Simulation summary

We ran PBEsol+U on the TiGeO4(110) surface (space group #12) (t_film = 7.0 Å) and found that its CBM depth below vacuum is 4.37 eV.